{"formula": "C", "sg": "Fd-3m", "case": "Cr on C's site, charge 0, spin 1, about Td symmetry, nucleus: Cr with 12 C at 1.78 to 2.57 Å, part of the defect and with the most spin", "xc": "r2SCAN on HSE06 geometries", "spin-up minus spin-down electron count in the atom's Voronoi cell [electrons]": 1.872}
{"formula": "F-terminated amorphous HfO2 (6.7 F nm⁻²)", "case": "surface F atom (bonded to Hf; 1.7 Å below the adsorbate-free surface's top heavy atom) beside intact adsorbed CO2, surface coverage 0.84 nm⁻²", "xc": "r2SCAN on r2SCAN+rVV10 geometries", "remark": "one small patch, and a learned potential made the glass; the surface is metastable, as it has a lower form; a bond of the surface opens", "ground-state partial charge on F from Bader analysis [e]": -0.75, "q_Bader(F) with the core hole (hole charge included) [e]": 0.02}
{"formula": "a 6-layer stack of BN in Ab Bc Ca Bc Ca Ab stacking", "case": "sites lettered from the bottom, anions in capitals", "xc": "HSE06 on r2SCAN+rVV10 geometries", "remark": "not checked against measurements", "calculated band-gap energy [eV]": 5.44}
{"formula": "InGaZnO4 in a low-density amorphous state at 4.75 g/cm³", "case": "O atom (neighbours Ga at 1.85 Å (which has 4 O), Zn at 1.99 Å (4 O), In at 2.04 Å (5 O)), non-defective cell, melt-quench realization 6, spectrum broadened by 1 eV, photon energies calibrated using the experimental ZnO peak", "xc": "r2SCAN with half a core hole", "remark": "such values missed their lab check; a learned potential made the glass", "E_onset (O K-edge, σ = 0.25 Mb) [eV]": 531.78, "spectral centroid Ec of the oxygen K-edge absorption in the range 528 to 548 eV [eV]": 538.83, "1st peak energy in O K-XANES (of 3 peaks) [eV]": 535.4, "O K-edge photoabsorption peak location (no. 2 of 3) [eV]": 538.3, "position of the 3rd of 3 oxygen K-edge X-ray absorption peaks [eV]": 545.2}
{"formula": "gaseous GaH2(NMe3)", "case": "name: dihydrido(trimethylamine)gallium", "xc": "binary-encounter-Bethe (BEB) theory on Hartree-Fock orbitals with an ωB97M-V threshold", "remark": "this method missed its lab check", "peak value of the total electron ionisation cross-section Q_ion [Å²]": 14.3}
{"formula": "CuCl(110)", "case": "ligand transfer Cl* + Htfac → tfac* + HCl (tfac = trifluoroacetylacetonate), which hands tfac to a top Cu atom (originally bonded to 3 Cl), 1.60 nm² cell", "xc": "HSE06-D3(BJ)//r2SCAN+rVV10", "remark": "not checked against measurements; includes a rearrangement after desorption; the whole slab distorted, so it may not be the real surface", "desorption energy of the gaseous reaction product [eV]": -0.68}
{"formula": "GaAs (gallium arsenide)", "case": "Cu–Se defect pair (Cu_Ga–Se_As), ground-state configuration in each charge state", "xc": "r²SCAN", "P_min (q = -1, EF at VBM), lowest principal value of the elastic dipole tensor Pij (P > 0 for expansion) [eV]": -2.1, "intermediate principal value of the force dipole tensor (elastic dipole, positive for dilation of the crystal) in the -1 charge state, EF at the valence band top [eV]": -1.5, "largest elastic dipole eigenvalue at charge -1, Fermi energy at the valence-band maximum (positive if the lattice expands) [eV]": -1.5}
{"formula": "InGaZnO4 (R3m) with [La_Zn] = 7.7×10²⁰ cm⁻³ (6.25% of all Zn sites)", "case": "Ga and Zn on separate crystal planes, periodically arranged neutral dopants, cell fixed to the undoped r2SCAN one, spin-orbit interaction omitted", "xc": "LAK on r2SCAN geometries", "remark": "the same calculation in HSE06 missed its lab check", "calculated Δ(EC − EV) on doping for the host-like band edges [eV]": 0.114}
{"formula": "β-gallium oxide", "sg": "C2/m, No. 12", "case": "Pd incorporated on the Ga sublattice (Pd_Ga), on Ga bonded to 6 O at 2.00 Å on average, magnetization 0 μB per cell at charge +1 and 1 μB per cell at charge 0", "xc": "HISS", "remark": "the host also self-traps holes; such values missed their lab check", "vertical emission energy for radiative hole capture at charge state 0 [eV]": 1.43, "E_abs for hole photoemission to the valence band from q = +1 (vertical) [eV]": 4.15}
{"formula": "rhombohedral YOF", "sg": "R-3m", "case": "S on F's site", "xc": "r²SCAN", "nearest-neighbour distance dNN of S (neighbour: O), charge +3 [angstrom]": 1.61, "S displacement from the ideal lattice site, charge state +3 [angstrom]": 0.36}
{"formula": "Pd adatom on bare ZrN(100)", "xc": "RPBE", "remark": "the same calculation in r2SCAN+rVV10 missed its lab check on metal adatoms; the program warned about an electronic state", "adatom binding energy relative to the free atom (negative = bound) [eV]": -2.385}
{"formula": "Cl added to a regular Si-Si bond near the nitridated SiO2/Si(001) interface", "case": "1.2 Å from interface 1 on the Si side", "xc": "HISS", "remark": "one site in one model; shallow levels aren't counted", "most stable defect charge state with the Fermi energy at the top of the silicon valence band [e]": 1, "charge state of lowest formation energy at the Si conduction band minimum [e]": -1}